Calculated properties

At the DFT-HSE06 level, GeO2/Ge(110) interface with a nearby oxygen vacancy (3.3 Å into a-GeO2 from interface 1, 2 Ge neighbors, EF = E_VBM(Ge), O2 molecule reference) (remark: one site in one model; not checked against measurements) shows a defect formation energy in charge state 0 of 2.69 eV.
At the DFT-HSE06 level, amorphous indium gallium zinc oxide (In:Ga:Zn = 3:1:1 in atomic ratio) with interstitial oxygen (at a site where it rests at charge 0 as a peroxide ion, with O bonded to Zn at 2.00 Å, In at 2.19 Å, In at 2.21 Å, and O bonded to In at 2.33 Å, In at 2.42 Å, Zn at 2.50 Å, In at 2.55 Å, Fermi level at the conduction band minimum, against ½O2) (remark: a learned potential made the glass; not checked against measurements, and a related check on crystals missed; one site in one model; includes a lasting rearrangement of the glass) shows a formation energy in charge state -2 of -0.39 eV.
At the HISS level, interstitial O near the SiO2/Si0.5Ge0.5(001) interface, with Si0.5Ge0.5 strained to match Si (0.9 Å into the Si0.5Ge0.5 from interface 2, bonded to 2 Si at charge 0, bonded to 2 Si at charge -2, Fermi level at the VBM of Si0.5Ge0.5, against O2 molecules) (remark: one site in one model; its depth differs with its charge; not checked against measurements) shows a defect formation energy in charge state -2 of 1.33 eV.
At the DFT-HSE06 level, the oxygen interstitial (O_i) in the vicinity of the Si(001)–SiO2 interface (structural model 3) (2.4 Å from interface 1 on the amorphous SiO2 side, Fermi level at the Si VBM, O2 molecules as reference, 2 Si neighbours (q = 0), 2 Si neighbours (q = -2)) (remark: one site in one model; the defect moves or rebonds away from this site; not checked against measurements) shows a defect formation energy in charge state 0 of 1.26 eV.
According to RPBE//rev-vdW-DF2, CH2CH2I adsorbed on Mo(110) precovered with 3.6 PF3 per nm² (1.12 nm² cell) (remark: the same calculation in rev-vdW-DF2 missed its lab check on clean surfaces) has an E_f [CH4(g)/HI(g)/H2(g) reference] of 1.44 eV.
According to RPBE//rev-vdW-DF2, CH3O adsorbed on Ru(0001) precovered with 5.9 Cl per nm² (1.02 nm² cell) (remark: the same calculation in rev-vdW-DF2 missed its lab check on clean surfaces) has an E_f [CH4(g)/H2O(g)/H2(g) reference] of 1.66 eV and a ΔE_ads relative to the clean surface (positive = weaker adsorption) of 0.48 eV.
At the r2SCAN+rVV10//rev-vdW-DF2 level, CH2C(O)O adsorbed on the Ir (100) facet (remark: the same calculation in rev-vdW-DF2 missed its lab check) shows an E_f [CH4(g)/H2O(g)/H2(g) reference] of 1.81 eV.
At the r2SCAN+rVV10//rev-vdW-DF2 level, AlH2(N(CH3)3) adsorbed on Al-terminated D023-ZrAl3(110) (remark: the same calculation in rev-vdW-DF2 missed its lab check) shows a formation energy referenced to solid Al and gas-phase CH4, NH3 and H2 of 1.20 eV.
According to optB88-vdW//rev-vdW-DF2, CCHCHCC(ads) on O-precovered Rh(211) with an O areal density of 16.9 × 10^14 cm⁻² (1.07 nm² surface supercell) (remark: the same calculation in rev-vdW-DF2 missed its lab check on clean surfaces; the surface itself rearranges; the layer rearranges into a higher form than its reference, and a lower one may exist; the layer has a lower arrangement that the search missed; may include a further rebuilding of the surface; the layer is metastable) has an E_form using CH4 gas and H2 gas as references of 7.40 eV and a ΔE_ads relative to the clean surface (positive = weaker adsorption) of 2.25 eV.
According to rev-vdW-DF2, SiF2N(CH3)2 adsorbed on Si-terminated HfSi(210) (axes b < c < a) (remark: this method missed its lab check) has a ΔE_form against gas-phase CH4, NH3, SiH4, HF and H2 of -2.63 eV.
At the optB88-vdW//rev-vdW-DF2 level, SiH3SiHSiH3 adsorbed on the Si-terminated TaSi2(10-12) surface pre-covered by 7.9 Br nm⁻² (1.53 nm² surface supercell) (remark: the same calculation in rev-vdW-DF2 missed its lab check on clean surfaces; the surface itself rearranges; an adsorbed state may be short-lived; the layer has a lower arrangement that the search missed; may include a further rebuilding of the surface) shows an E_form using SiH4 gas and H2 gas as references of 0.51 eV.
At the r2SCAN+rVV10//rev-vdW-DF2 level, SiHCl2* on Si-terminated C54-TiSi2(111) with 1.7 preadsorbed C6H6* per nm² (1.82 nm² surface supercell) (remark: the same calculation in rev-vdW-DF2 missed its lab check on clean surfaces) shows an E_f [HCl(g)/SiH4(g)/H2(g) reference] of -2.52 eV.